Calculated properties

compound  case  theory  remark  peak cross-section of the O K-edge absorption (1st of 3 peaks) [Mb]  peak cross-section of the O K-edge absorption (2nd of 3 peaks) [Mb]  peak cross-section of the O K-edge absorption (3rd of 3 peaks) [Mb]
amorphous InGaZnO4 of low density (5.24 g/cm³)  O atom (neighbours Ga at 1.86 Å (which has 4 O), Ga at 2.02 Å (5 O), In at 2.24 Å (6 O), In at 2.37 Å (5 O); 3.37 Å from the defect) at an O vacancy (charge 0; the missing O was bonded to 2 Ga and 1 Zn; nearest metals Zn at 1.5 Å, Ga at 1.5 Å, Ga at 2.6 Å, In at 3.3 Å and In at 3.8 Å), 1 eV broadening, energy scale calibrated to ZnO's measured peak  LAK with a full core hole on r2SCAN geometries  not checked against measurements; a learned potential made the glass; includes a lasting rearrangement of the glass  0.97  0.73  0.78